Calculated properties

Formula; Space group; Case; Method; Remark; Formation enthalpy [eV per atom]
ZnSnAsP; Cc; -; LDA; doubtful: it includes the strain energy of another functional's geometry; -0.16
SrCu2N2; P2/m; -; MACE-MPA-0 (machine-learned potential); -; 0.14
SnGe3O8; P2; -; PBE; doubtful: it includes the strain energy of another functional's geometry; -1.52
2H-tantalum(IV) sulfide; P6_3/mmc; freestanding sheet, 1 layer; PBE; doubtful: it includes the strain energy of another functional's geometry; -1.08